[r2SCAN] CdSe (Cmc2₁): bulk modulus = 52 GPa [experiment: CdSe (P63mc): bulk modulus 53.2 GPa (ultrasonics)]
[r2SCAN] In3Ga3NPSb4 (Pmm2): formation enthalpy = -0.1 eV/atom